DFT results

With r2SCAN+rVV10, we obtain for Cs2GeS3 (C2/m) a CBM effective mass of 2.10 m₀.
Calculations on Rb<sub>3</sub>NbF<sub>8</sub> (P6<sub>3</sub>mc, No. 186) with r2SCAN meta-GGA yield a m*<sub>DOS</sub> (electrons) of 49 m₀, a 300 K effective density of conduction-band states N<sub>C</sub> of 8.7e+21 cm⁻³, an energy separation between the two lowest conduction bands of 0.00 eV, a hole effective mass of 6.7 m₀, a DOS effective mass m*<sub>DOS</sub> (holes) of 12 m₀ and a hole effective density of states (Nv) at 300 K of 1e+21 cm⁻³.